First-principles data

With HSE06, we obtain for tetragonal Rb2TiCl4Br2 (100) (#139) (3.6 Å film) an ionization potential (IP) of 7.40 eV. Calculations on orthorhombic Ag2SnSe3 (010) (#36) (3.7 Å film) with r2SCAN yield an ionization potential (IP) of 5.33 eV. Calculations on orthorhombic Al5P2AsSb2 (100) (#44) (4.1 Å film) with MS2 yield an ionization potential (IP) of 5.82 eV. Calculations on the (100) surface of AgZn2AlSe4 (I-42m) (11.5 Å film) with r2SCAN yield an ionization potential (IP) of 6.00 eV. With r2SCAN, we obtain for a film with its surfaces parallel to the (001) planes of Pb3S2Br2 (about 8 Å thick (on the ordered crystal's own axes), with Cl for the outermost Br) an ionization potential (IP) of 5.62 eV. With PBEsol+D3, we obtain for orthorhombic AgInSe2 (010) (4.3 Å film) an ionization potential (IP) of 5.50 eV. With r2SCAN+rVV10, we obtain for monoclinic Ag2PdO2 (110) (#12) (11.3 Å film) an ionization potential (IP) of 5.55 eV. With TASK, we obtain for monoclinic Al2O3 (001) (#14) (7.5 Å film) an ionization potential (IP) of 6.90 eV.